2H-MoTe2:I (P63/mmc, [I] = 2.6×10²⁰ cm⁻³, 1% of Te sites), layered bulk, neutral dopants in a periodic supercell, undoped r2SCAN+rVV10 lattice parameters, without SOC | LAK on r2SCAN+rVV10 geometries (remark: not checked against measurements) | no. of mobile electrons per dopant atom: 1
Cl-doped cubic SrTiO3 (Pm-3m) with 4.17% of the O sites substituted (2.1×10²¹ cm⁻³), neutral dopants on a regular lattice, r2SCAN cell of the dopant-free crystal, SOC off | TASK on r2SCAN geometries (remark: not checked against measurements; forms that distort the whole host were lower) | no. of mobile electrons per dopant atom: 1
P63mc GaN containing 2.7×10²¹ cm⁻³ of Zr_Ga substitutional defects (6.25% of Ga sites), neutral dopants on a regular lattice, r2SCAN cell of the dopant-free crystal, SOC off | HSE06 on r2SCAN geometries (remark: not checked against measurements; one dopant per cell can't show mixed charge states; dopant states pin the Fermi level, so the carrier count is an estimate) | no. of mobile electrons per dopant atom: 0.66
F-43m phase of BAs with Si-for-B substitution at 6.25% of the B positions (doping level 2.3×10²¹ cm⁻³), neutral dopants on a regular lattice, r2SCAN cell of the dopant-free crystal, SOC off | r²SCAN (remark: not checked against measurements) | no. of mobile electrons per dopant atom: 1
heavily doped AlP (F-43m) with 3.12% substitution of Al by Si ([Si] = 7.6×10²⁰ cm⁻³), neutral dopants on a regular lattice, r2SCAN cell of the dopant-free crystal, SOC off | LAK on r2SCAN geometries (remark: not checked against measurements) | no. of mobile electrons per dopant atom: 1
O-doped cubic BN (F-43m) with 3.12% of the N sites substituted (2.7×10²¹ cm⁻³), neutral dopants on a regular lattice, r2SCAN cell of the dopant-free crystal, SOC off | TASK on r2SCAN geometries (remark: not checked against measurements) | no. of mobile electrons per dopant atom: 1
S-doped GaAlAs2 (P-4m2, 1.4×10²¹ cm⁻³, 6.25% of As sites substituted), neutral dopants arranged periodically in an ordered alloy, fixed undoped r2SCAN cell, without spin-orbit interaction | r²SCAN (remark: not checked against measurements) | no. of mobile electrons per dopant atom: 1
P63mc InN containing 2.0×10²¹ cm⁻³ of Ge_In substitutional defects (6.25% of In sites), neutral dopants on a regular lattice, r2SCAN cell of the dopant-free crystal, SOC off | HSE06 on r2SCAN geometries (remark: not checked against measurements) | no. of mobile electrons per dopant atom: 1 | theoretical host E_g without dopants: 0.668 eV
substitutionally Al-doped w-CdS (P6₃mc), Al_Cd at 1.39% site fraction of the Cd sublattice, 2.8×10²⁰ cm⁻³, ordered neutral dopants, r2SCAN+rVV10 lattice parameters of the pristine host, spin-orbit coupling neglected | LAK on r2SCAN geometries (remark: not checked against measurements) | no. of mobile electrons per dopant atom: 1